First-principles data

Task: estimate the r²SCAN+U result for quadruple perovskite BiMn₇O₁₂ (space group Cm).
Answer: electrons per atom (filled shells, Bi 6s) 1.8, band centre from the Fermi level (filled shells, Bi 6s) -10.11 eV, electrons per atom (filled shells, Bi 6p) 1.3, band centre from the Fermi level (filled shells, Bi 6p) -5.24 eV, electrons per atom (filled shells, Mn 3d) 4.9 and band centre from the Fermi level (filled shells, Mn 3d) -4.61 eV

Q: What does r²SCAN give for RbGa3(SeO3)2F6 (space group P63mc)?
A: The mean Bader basin volume (Rb) is 28.9 Å³, the mean Bader basin volume (Ga) is 6.6 Å³, the mean Bader basin volume (Se) is 16.1 Å³, the mean Bader basin volume (O) is 15.2 Å³ and the mean Bader basin volume (F) is 14.2 Å³.

Q: What does HSE give for LiSrRhF₆ (space group P312)?
A: The theoretical least direct gap is 4.70 eV, the theoretical band gap with spin-orbit coupling is 4.57 eV and the theoretical least direct gap with spin-orbit coupling is 4.57 eV.

Q: What does r²SCAN give for HfRhIrGa (space group I-4m2)?
A: The states at Fermi level with spin-orbit coupling is 0.22 per eV per atom.

Q: What does r²SCAN give for CaLa₂Al₂ (space group Cmmm)?
A: The electrons outside the atoms per formula unit is 0.03.

Task: estimate the r²SCAN result for TaCoNi₁₄ (space group Amm2).
Answer: volume 11.0 Å³/atom

Q: What does r²SCAN give for Cu₂ZrTeS₂ (space group C2/m)?
A: The elastic constant (C11) is 88.9 GPa, the elastic constant (C12) is 35.1 GPa, the elastic constant (C13) is 30.3 GPa, the elastic constant (C22) is 108 GPa, the elastic constant (C23) is 29.0 GPa and the elastic constant (C33) is 50.9 GPa.

Q: What does r²SCAN+rVV10 give for RbMgAuS₂ (space group Cmme)?
A: The electrons per atom (filled shells, Rb 4p) is 6.0, the band centre from the valence band top (filled shells, Rb 4p) is -10.89 eV, the electrons per atom (filled shells, Au 5d) is 9.6, the band centre from the valence band top (filled shells, Au 5d) is -3.30 eV, the electrons per atom (filled shells, S 3p) is 5.2 and the band centre from the valence band top (filled shells, S 3p) is -2.39 eV.

Task: estimate the r²SCAN result for MgZrTi2N (space group P4/mmm).
Answer: volume 15.9 Å³/atom

Task: estimate the r²SCAN result for monoclinic Nb6C5 (space group C2/m).
Answer: permittivity at 633 nm (ε1) -2.6 and permittivity at 633 nm (ε2) 27

Task: estimate the r²SCAN + spin-orbit coupling result for Na₂CeN₂ (space group P-3m1).
Answer: valence spin splitting 0.00 meV, valence spin splitting coefficient α 0.00 eV Å, conduction spin splitting 0.00 meV and conduction spin splitting coefficient α 0.00 eV Å

Task: estimate the r²SCAN+rVV10 result for AuTaTe₅ (space group Cmcm).
Answer: formation energy -0.24 eV/atom